Calculated properties

HISS predicts that the (010) face of Ba2BiNbO6 (space group C2/m, #12) (12.0 Å thick film) has an ionisation energy of 6.2 eV.

HSE06 predicts that the (11-20) face of BaPbF6 (space group R-3, #148) (11.1 Å thick film) has an ionisation energy of 10.8 eV.